Simulation summary

| crystal | case | theory | remark | result |
|---|---|---|---|---|
| amorphous InGaZnO4 of low density (5.53 g/cm³) | O atom (bonded to 1 In, 1 Ga and 1 Zn; 2.71 Å from the defect) at an O vacancy (charge 0; the missing O was bonded to 3 In and 1 Ga; nearest metals In at 1.7 Å, Ga at 1.8 Å, In at 2.4 Å, In at 2.6 Å and Zn at 3.3 Å) | LAK on r2SCAN geometries | such values missed their lab check; a learned potential made the glass | ¹⁷O QCC (C_Q) 4.59 MHz |
| SiH2I2 adsorbed on Si(100)-(2×1), with one F on each dimer atom | coverage 0.85 per nm², reacted: split into SiH2FI (with F from the surface, unbound) and I (on Si), 1 I-Si bond opened | HSE06-D3//r2SCAN+rVV10 | not checked against measurements; other products may be lower | reactive adsorption energy from the gas (negative if exothermic) -1.04 eV |
| amorphous SiO2 with 4.1 OH/nm² | band of the bend of OH bonded to Si (the highest in wavenumber of 3 such; one mode per cell) at the reacting site before the step O-H* + SiMe3Cl → O-SiMe3* + HCl, 1.5 nm² supercell | PBEsol | not checked against measurements; one small patch, and a learned potential made the glass; rough, from few k-points | IR intensity per cell summed over both in-plane directions 180 km/mol |
| reaction NH3* + I* → NH2* + HI* on the Hf/N-terminated HfN(100) surface | - | harmonic transition-state theory on r2SCAN+rVV10//rev-vdW-DF2 | the same calculation in rev-vdW-DF2 missed its lab check on barriers; the program warned about an electronic state; a lower path, on which other bonds change too, may exist; freeing the products takes more than this barrier; a lower minimum lies just before the saddle; probably too high; only an estimate, as no saddle converged; a reactant or product has no intact minimum | log₁₀(k1/s⁻¹), forward step, per site with θ = 1 for each adsorbed reactant, T = 200 °C -8.2; log₁₀(k1/s⁻¹), forward step, per site with θ = 1 for each adsorbed reactant, T = 300 °C -4.5; log₁₀(k1/s⁻¹), forward step, per site with θ = 1 for each adsorbed reactant, T = 400 °C -1.9 |